With r²SCAN shifted to the HSE06 gap, we obtain for rhombohedral Li<sub>3</sub>Y<sub>3</sub>SnS<sub>8</sub> (R-3m) a calculated E<sub>onset</sub> − E<sub>g</sub> of 0.19 eV, an energy at which direct absorption first reaches 10 per micrometre of 3.46 eV, an α at 589 nm (direct transitions only) of 1.5 per μm and a limiting efficiency of a 0.5-micrometre-thick solar cell based on the direct absorption spectrum of 19.9 %. With r²SCAN shifted to the HSE06 gap, we obtain for tetragonal NaNpW<sub>2</sub>O<sub>8</sub> (I-4) a calculated E<sub>onset</sub> − E<sub>g</sub> of 0.05 eV, an energy at which direct absorption first reaches 10 per micrometre of 2.65 eV, an α at 589 nm (direct transitions only) of 0.00 per μm and a limiting efficiency of a 0.5-micrometre-thick solar cell based on the direct absorption spectrum of 12.3 %. Calculations on triclinic C<sub>18</sub>H<sub>32</sub>MnN<sub>2</sub>O<sub>8</sub>P<sub>2</sub> (P-1) with r²SCAN+rVV10 shifted to the HSE06 gap yield a calculated E<sub>onset</sub> − E<sub>g</sub> of 0.04 eV, an energy at which direct absorption first reaches 10 per micrometre of 5.41 eV, an α at 589 nm (direct transitions only) of 0.00 per μm and a limiting efficiency of a 0.5-micrometre-thick solar cell based on the direct absorption spectrum of 3.9 %. With r²SCAN shifted to the HSE06 gap, we obtain for tetragonal Cu<sub>6</sub>TaVS<sub>8</sub> (P-4m2) a calculated E<sub>onset</sub> − E<sub>g</sub> of 0.40 eV, an energy at which direct absorption first reaches 10 per micrometre of 2.78 eV, an α at 589 nm (direct transitions only) of 0.00 per μm and a limiting efficiency of a 0.5-micrometre-thick solar cell based on the direct absorption spectrum of 10.2 %. With r²SCAN+rVV10 shifted to the HSE06 gap, we obtain for tetragonal NaPb<sub>2</sub>AcSe<sub>4</sub> (I4/mmm) a calculated E<sub>onset</sub> − E<sub>g</sub> of 0.18 eV, an energy at which direct absorption first reaches 10 per micrometre of 2.10 eV, an α at 589 nm (direct transitions only) of 10 per μm and a limiting efficiency of a 0.5-micrometre-thick solar cell based on the direct absorption spectrum of 28.2 %. With r²SCAN shifted to the HSE06 gap + spin-orbit coupling, we obtain for trigonal PbYSbI<sub>2</sub> (P3m1) a calculated E<sub>onset</sub> − E<sub>g</sub> of 0.47 eV, an energy at which direct absorption first reaches 10 per micrometre of 2.27 eV, an α at 589 nm (direct transitions only) of 6.0 per μm and a limiting efficiency of a 0.5-micrometre-thick solar cell based on the direct absorption spectrum of 17.8 %. With r²SCAN+U shifted to the HSE06 gap, we obtain for triclinic Co<sub>3</sub>(P<sub>2</sub>O<sub>7</sub>)<sub>2</sub> (P-1) a calculated E<sub>onset</sub> − E<sub>g</sub> of 0.01 eV, an energy at which direct absorption first reaches 10 per micrometre of 2.15 eV and a limiting efficiency of a 0.5-micrometre-thick solar cell based on the direct absorption spectrum of 24.9 %. Calculations on triclinic C<sub>16</sub>H<sub>11</sub>NO (P-1) with r²SCAN+rVV10 shifted to the HSE06 gap yield a calculated E<sub>onset</sub> − E<sub>g</sub> of 0.07 eV, an energy at which direct absorption first reaches 10 per micrometre of 3.01 eV, an α at 589 nm (direct transitions only) of 0.00 per μm and a limiting efficiency of a 0.5-micrometre-thick solar cell based on the direct absorption spectrum of 5.3 %. With r²SCAN+U+rVV10 shifted to the HSE06 gap, we obtain for rhombohedral Cs<sub>3</sub>Hg<sub>2</sub>MnCl<sub>9</sub> (R-3m) a calculated E<sub>onset</sub> − E<sub>g</sub> of 0.38 eV, an energy at which direct absorption first reaches 10 per micrometre of 3.96 eV, an α at 589 nm (direct transitions only) of 0.00 per μm and a limiting efficiency of a 0.5-micrometre-thick solar cell based on the direct absorption spectrum of 8.9 %. With r²SCAN+U shifted to the HSE06 gap, we obtain for monoclinic FeV<sub>3</sub>O<sub>8</sub> (Cm) a calculated E<sub>onset</sub> − E<sub>g</sub> of 0.06 eV, an energy at which direct absorption first reaches 10 per micrometre of 2.16 eV, an α at 589 nm (direct transitions only) of 0.00 per μm and a limiting efficiency of a 0.5-micrometre-thick solar cell based on the direct absorption spectrum of 18.9 %. With r²SCAN shifted to the HSE06 gap, we obtain for enargite-type Cu<sub>3</sub>PS<sub>4</sub> a calculated E<sub>onset</sub> − E<sub>g</sub> of 0.17 eV, an energy at which direct absorption first reaches 10 per micrometre of 2.82 eV, an α at 589 nm (direct transitions only) of 0.00 per μm and a limiting efficiency of a 0.5-micrometre-thick solar cell based on the direct absorption spectrum of 13.2 %. Calculations on rhombohedral BaSbO<sub>3</sub> (R-3) with r²SCAN shifted to the HSE06 gap yield a calculated E<sub>onset</sub> − E<sub>g</sub> of 1.19 eV, an energy at which direct absorption first reaches 10 per micrometre of 2.73 eV, an α at 589 nm (direct transitions only) of 0.00 per μm and a limiting efficiency of a 0.5-micrometre-thick solar cell based on the direct absorption spectrum of 4.1 %.